First-principles data

MgNbPd6 (P4/mmm, No. 123), neutral palladium vacancy (V(Pd)) (next to 4 Mg and 8 Pd), 32-atom simulation cell by r2SCAN+SOC => density of states within about 0.4 eV of the Fermi energy 0.432 states/eV per atom
Ti6PtNiSi8 (Pm, No. 6) by optB86b-vdW => density of states within about 0.4 eV of the Fermi energy 0.610 states/eV per atom
Ti5Ru8Al3 (P2/m, No. 10), substitutional gallium on the aluminum site (Ga(Al)) (site 2 of 2), 1/6 substitution by hybrid DFT (HSE06) => density of states within about 0.4 eV of the Fermi energy 0.277 states/eV per atom
HfZrTi2N4 (R-3m, No. 166) by hybrid DFT (HSE06) => density of states within about 0.4 eV of the Fermi energy 0.314 states/eV per atom